{"formula": "CF3 on an otherwise clean Mo(110) surface", "case": "coverage 0.89 per nm², intact", "xc": "r2SCAN+rVV10", "shortest bond from adsorbate F to surface Mo [Å]": 2.36, "shortest bond from adsorbate C to surface Mo [Å]": 2.23, "largest change in C-F bond length on adsorption [Å]": 0.119}